DFT results

[ωB97M-V//ωB97X-D3(BJ)] gaseous GeH2Br2, name: dibromogermane: energy change of the cation on relaxation from the neutral geometry = -0.66 eV